Simulation summary

GGA-PBEsol predicts that a neutral Co vacancy (V_{Co}) in CoCrTi2 (space group P4/mmm) (32-atom cell, from the pure elements) has an E_f of 1.91 eV.

GGA-PBEsol predicts that the Cu3TiHf (100) surface (space group P4/nmm) (7.9 Å film) has a DOS within ~0.2 eV of E_F of 0.769 states/eV per atom.

vdW-DF-C09 predicts that a neutral Cu vacancy (site 7 of 7) in RhAuCu14 (space group Amm2) (48-atom cell) has a DOS within ~0.4 eV of E_F of 0.391 states/eV per atom.

r²SCAN+rVV10 gives a neutral Fe interstitial (Fe_{i}) in FeBaS2O8 (space group P-3) (36-atom cell, from the pure elements) (remark: doubtful: it includes the strain energy of another functional's geometry) an E_f of 2.50 eV.

HISS+SOC predicts that the (001) surface of SrSnF6 (space group Fm-3m) (4.4 Å film) has an IP of 11.22 eV.

r²SCAN predicts that the PtRu6 (0001) surface (space group R-3m) (15.4 Å film) has a calculated band gap of 0.00 eV.

GGA-PBEsol gives the ZnCuSrGe2 (100) surface (space group P4/nmm) (4.3 Å film) a surface energy σ of 0.89 J m-2.

TM predicts that a neutral Mn-on-Nb antisite in Nb2Mn3Ir (space group P63/mmc) (36-atom cell) (remark: doubtful: the moment doesn't fit the electron count, so bands are partly filled on this k-mesh) has a total magnetization of the cell of 2.193 μ_B and a largest single-site spin moment (m_max) of 3.339 μ_B.

DFT-LDA gives Zr substituting for Nb in Sc2NbSi2 (space group P4/mbm) (1 in 6) a DOS within ~0.4 eV of E_F of 0.860 states/eV per atom.

r²SCAN+rVV10 predicts that Ti substituting for Bi in BaCuBiTe3 (space group P-1) (1 in 6) (remark: doubtful: it includes the strain energy of another functional's geometry) has an energy of substitution of -1.39 eV.

DFT-LDA predicts that TiSn2Te6 (space group P-31m) has a DOS within ~0.4 eV of E_F of 0.804 states/eV per atom.

HSE gives the NiCsI3 (10-10) surface (space group P6_3/mmc) (13.7 Å film) (remark: not the ground state) a net magnetic moment μ of 0.40 μB per atom.

r²SCAN gives a neutral O vacancy (V_{O}) (site 3 of 3) in Ti4CO5 (space group P-1) (30-atom cell) an average outward displacement of the defect's nearest neighbors of 0.086 Å and a maximum host-atom displacement Δr_max of 0.107 Å.

r²SCAN+rVV10 predicts that a Mo-for-Pt substitution (Mo_{Pt}) in L12 Ni3Pt (1 in 8) has a DOS within ~0.4 eV of E_F of 1.168 states/eV per atom, a spin polarisation near the Fermi level of -56.19 %, a total magnetization of the cell of 18.49 μ_B and a largest single-site spin moment (m_max) of 0.828 μ_B.

GGA-PBEsol predicts that Cr3OsS4 (space group P-1) has a DOS within ~0.4 eV of E_F of 0.508 states/eV per atom, a polycrystalline shear modulus in the Voigt-Reuss-Hill approximation of 90.06 GPa, a VRH Young's modulus of 231.5 GPa, a highest zone-center phonon frequency of the computed cell of 515.5 cm^-1, a Poisson's ratio (Voigt–Reuss–Hill average) of 0.285 and a polycrystalline longitudinal sound velocity of 6.396 km/s.

HSE gives the (100) surface of Rb2NiH4 (space group I4/mmm) (5.9 Å film) a geometric slab thickness excluding atomic radii of 4.561 Å and a smallest interatomic separation of 1.514 Å.

GGA-PBEsol predicts that the NiPt2Co (100) surface (space group I4/mmm) (7.5 Å film) has an E_vac − E_F of 5.32 eV.

HSE predicts that a neutral Bi antisite on the Ga site (Bi_{Ga}) in Bi3Ga3Sc10 (space group P-62m) (32-atom cell, from the pure elements) (remark: doubtful: it includes the strain energy of another functional's geometry) has an E_f of -0.24 eV.

SCAN+rVV10 predicts that an As-for-Te substitution (As_{Te}) (site 4 of 4) in SnHfS2Te2 (space group P3m1) (1 in 12) (remark: doubtful: it includes the strain energy of another functional's geometry) has an energy of substitution of 0.66 eV.

HISS gives a Br-for-Se substitution (Br_{Se}) in a sheet of ZnSnSSe (11.1% Br) (remark: doubtful) an electron affinity χ of 4.12 eV.

r²SCAN+D3(BJ) gives V3WSe8 (space group Cm) an average spacing between adjacent layers of 6.323 Å.

r²SCAN+rVV10 predicts that a neutral O vacancy (V_{O}) (site 4 of 4) in NbTaO4 (space group I4_1) (24-atom cell, from the pure elements) has an E_f of 6.42 eV.

GGA-PBEsol predicts that a Mo-for-Ir substitution (Mo_{Ir}) in Ir3Sr5O12 (space group P-62m) (1 in 6) (remark: doubtful: the cells may be in different spin or electronic states, so their differences needn't come from the stated change) has a DOS within ~0.4 eV of E_F of 0.413 states/eV per atom.

GGA-PBEsol predicts that a neutral Ca-on-Pd antisite (site 2 of 2) in Ca5Pd2Ge (space group Fmmm) (32-atom cell, from the pure elements) (remark: doubtful: a label or description may not fit the structure that was computed) has an E_f of 3.20 eV.